Computed values

When the Ni-Pb-Bi compound Ni2Pb3Bi4 (space group Pmn21, #31) is calculated with r²SCAN, the bulk modulus B0 is 29 GPa.

When Pt7Si2Bi (space group I4/mmm) is calculated with r²SCAN, the bulk modulus B0 is 199 GPa.

When the Pd-Au-In-Sn compound Pd5Au3InSn (space group C2/m, #12) is calculated with r²SCAN, the bulk modulus B0 is 158 GPa.

We ran r²SCAN on the Nb-Fe-Al compound NbFeAl (space group Imma, #74) and found that its bulk modulus B0 is 162 GPa.

We ran r2SCAN+rVV10 on the rubidium copper selenide RbCuSe (space group Cmcm, #63) and found that its bulk modulus B0 is 19 GPa.

When TaNbC2 (space group R-3m) is calculated with r2SCAN+rVV10, the bulk modulus B0 is 330 GPa.

We ran r²SCAN on the Ta-Ir-Al compound Ta2IrAl3 (space group Cmcm, #63) and found that its bulk modulus B0 is 202 GPa.

We ran r²SCAN on the lanthanum aluminum nitride La4AlN3 (space group P4/nmm, #129) and found that its bulk modulus B0 is 78 GPa.

We ran r²SCAN on CdP2H (space group C2/c, #15) and found that its bulk modulus B0 is 47 GPa.

We ran r2SCAN+rVV10 on Co3MgYCaNaSi3 (space group P4/nmm, #129) and found that its bulk modulus B0 is 44 GPa.

When Al2GaZn2Cd2Cu3Te8Se2 (space group C2, #5) is calculated with r²SCAN, the bulk modulus B0 is 53 GPa.

When SnGe2S5 (space group P41212, #92) is calculated with r2SCAN+rVV10, the bulk modulus B0 is 29 GPa.